Hf-O bond cleavage of the Hf silicate cluster model HfF3-OSi(OH)3 by acid hydrolysis with H3O⁺ in water, 1 M etchant, +3 explicit H2O, hydrolytic cleavage
functional: ωB97M-V/SMD//B3LYP-D4
remark: this method missed its lab check; includes the metal's uptake of water; the metal may hold too few waters; forms with a further bridge, which can be much lower, were left out
electronic energy of the transition state relative to the separated reactants (Hf-O breaks): -129.1 kJ/mol

the aqueous oxidation of the Ge-H bond of Ge(GeH3)3-H (a cluster model of germanium) by peracetic acid with HF, 3 further explicit waters, etchant at 1 mol/L, its parts already together, one-step oxidation
functional: ωB97M-V/SMD//B3LYP-D4
remark: this method missed its lab check; probably too high, as this functional overestimates saddles with a long O-O bond
electronic energy of the transition state relative to the separated reactants (Ge-O forms, H-O forms, Ge-H breaks and O-O breaks): 70.4 kJ/mol

reaction of the OH⁻ anion with YCl2(H2O)–OY(OH)2(H2O) (model compound for Y2O3) that cleaves the Y–O linkage in water, 1 M etchant, +3 explicit H2O, hydrolytic cleavage
functional: ωB97M-V/SMD//B3LYP-D4
remark: this method missed its lab check; includes the metal's uptake of water; the metal may hold too few waters; forms with a further bridge, which can be much lower, were left out
electronic energy of the transition state relative to the separated reactants (Y-O breaks): -147.4 kJ/mol
electronic energy of the product complex relative to the separated reactants: -157.7 kJ/mol